Computed values

crystal	space group	case	functional	surface energy [J/m2]
RbBi2	Fd-3m	(111) surface	r2SCAN+rVV10	0.37
HfZnGa	P-6m2	(21-30) surface	r2SCAN meta-GGA	1.70